First-principles data

At the PBEsol ΔSCF on r2SCAN+rVV10 geometries level, a surface Ru atom (bonded to 6 Al and 4 Ru, and to C and Al of the adsorbate; 0.1 Å above the adsorbate-free surface's top heavy atom) beside reacted AlMe2(OiPr) (split into C4H10AlO (on Al and Ru) and CH3 (on Ru)) on clean (110)-oriented RuAl surface (θ = 1.00 nm⁻²) (remark: its lab check passed, but had no case like this; other products may be lower) shows a ruthenium 3d5/2 core-electron binding energy shift (ΔCEBE) from the same level in the substrate of 0.19 eV.